bare TiSi2 (C54) (001), MoCl5 adsorbed on a full inhibitor layer of trimethoxy(propyl)silane (bound by Si(nPr)(OMe)3 → SiC5H13O2* + CH3O*; 1.3 per nm²), slab cell with a surface area of 1.57 nm² by r2SCAN+rVV10 (remark: the inhibitors move aside, over an unknown barrier; the slab has a lower form) => d_min(Cl_molecule–Ti_surface) 2.51 angstrom, d_min(Mo_molecule–Si_surface) 2.53 angstrom, precursor Mo height relative to the top of the undisturbed layer (highest heavy atom) -1.9 angstrom
amorphous TiO2 surface bearing 4.1 OH groups per nm², HfCl4 adsorbed on a full inhibitor layer of 3-hexyne (bound by hexyne + H* → C6H11*; 2.7 per nm²), slab cell with a surface area of 1.46 nm² by r2SCAN+rVV10 (remark: one patch of a glass that a learned potential made) => d_min(Cl_molecule–Ti_surface) 2.56 angstrom, d_min(Hf_molecule–O_surface) 2.15 angstrom, precursor Hf height relative to the top of the undisturbed layer (highest heavy atom) -2.5 angstrom, net Bader charge of the adsorbed molecule -0.09 e